Computed values

Q: What does r2SCAN+rVV10 give for HNEt2 adsorbed on α-quartz SiO2(0001) with 9.7 geminal silanols per nm² (associative (non-dissociative) adsorption at 0.70 nm⁻²) (remark: at best metastable, as a reacted form is lower in r2SCAN+rVV10)?
A: The min. d(H···N), H-bond with surface O-H as the donor is 1.48 Å, the largest Δd(C-N) on adsorption is 0.022 Å and the largest Δd(C-H) on adsorption is -0.012 Å.

Q: What does r2SCAN+rVV10 give for W(CO)6 adsorbed on hydroxylated α-Al2O3(0001), with 15.3 bridging OH per nm² (coverage 0.73 per nm², intact)?
A: The shortest H···O hydrogen-bond distance (surface O-H donor) is 2.17 Å.